First-principles data

| Compound | System | Functional | Remark | Result |
|---|---|---|---|---|
| clean Mo(110) surface | C atom (bonded to 3 H and C; one of 4 alike) of intact adsorbed Hf(NEtMe)4, areal coverage of 0.65 per square nanometer | r²SCAN ΔSCF on r²SCAN+rVV10 geometries | not checked against measurements | initial-state part of the C 1s shift (relative to C bonded to 3 H and C in gaseous Hf(NEtMe)4, after adding the adsorbate-free surface's work function) 1.67 eV |
| clean Cu(111) surface | C atom (bonded to 3 H and N; one of 6 alike) of intact adsorbed SiMe(NMe2)3, areal coverage of 1.14 per square nanometer | r²SCAN ΔSCF on r²SCAN+rVV10 geometries | not checked against measurements | initial-state part of the C 1s shift (relative to C bonded to 3 H and N in gaseous SiMe(NMe2)3, after adding the adsorbate-free surface's work function) 1.86 eV |
| hydroxylated hexagonal La2O3(0001), with 10.0 OH per nm² | C atom (in C2H6AlO; bonded to 2 H, C and Al) of the adsorbed product of the step O-AlEt2* + H2O → O-AlEt(OH)* + C2H6 (earlier: AlEt3 monomer binds at O-H and loses Et as C2H6), coverage 0.83 per nm² | r²SCAN ΔSCF on r²SCAN+rVV10 geometries | not checked against measurements; one of several forms of this termination; the surface is metastable, as it has a lower form; the product may have lower forms | ΔBE_initial(C 1s) vs. C bonded to 2 H, C and Al in gaseous triethylaluminum -0.70 eV |